DFT results

ordered SnSe0.5S1.5, neutral S on the Sn site (next to 4 S and 2 Se) in a sheet, 36-atom cell, chemical potentials of the pure elements by r²SCAN (remark: doubtful: it includes the strain energy of another functional's geometry) -> ΔEf 3.23 eV
NaCl-type tin(II) selenide by GGA-PBEsol -> formation energy from the elements -0.45 eV atom⁻¹ [expt.: SnSe (Pnma): formation enthalpy = -91 kJ/mol]
Sn3ZnO4 (Pmm2, No. 25) by PBE+D3(BJ) -> a 3.820 Å, cell parameter along the b axis 7.768 Å, cell parameter along the c axis 4.686 Å, crystallographic density Dx 5.798 g/cm³, mean nearest-neighbour distance 2.124 Å, mean interlayer spacing ⟨d⟩ 4.686 Å
ordered AlP0.5As0.5(11-20) (R3m, No. 160), d_slab = 11.8 Å by LDA (remark: doubtful: it includes the strain energy of another functional's geometry) -> E_surf 1.03 J m⁻²
GeSc2Te4 (I-4m2, No. 119), Ga substituting for Ge, substituted fraction x = 1/5 by PET-OMat-S (machine-learned potential) -> substitution energy E_sub -0.35 eV
GaAl5N6(10-10) (P31m, No. 157), d_slab = 4.7 Å by LDA -> computed VBM–CBM gap 1.93 eV
WMoGeSi3 (Amm2), Al substituting for Ge, 1 in 6 by GGA-PBE -> DOS within ~0.4 eV of EF 0.180 states/eV per atom
NaCl-type lutetium monosulfide(110), d_slab = 7.5 Å by GGA-PBE (remark: doubtful) -> DOS within ~0.2 eV of EF 0.451 states/eV per atom
molybdenum dioxydichloride (Pmc21, No. 26) by rev-vdW-DF2 -> crystallographic density Dx 2.760 g/cm³, mean nearest-neighbour distance 1.964 Å, a 7.902 Å, cell parameter along the b axis 3.922 Å, cell parameter along the c axis 7.720 Å, average bond length from Mo to its 2 closest atoms 1.741 Å [expt.: MoO2Cl2 (phase not stated): density = 3.31 g/cm³ (290 K)]
W4Se3Te5 (Pm) by r²SCAN+rVV10 -> DOS within ~0.4 eV of EF 0.215 states/eV per atom
Cd3ZnS2Se2(11-20) (R3m, No. 160), d_slab = 10.3 Å by Stillinger-Weber (force field) -> E_surf 0.84 J m⁻²
2H-tungsten(IV) telluride, 2D slab, 3-layer stack by HSE06@PBE -> IP 4.62 eV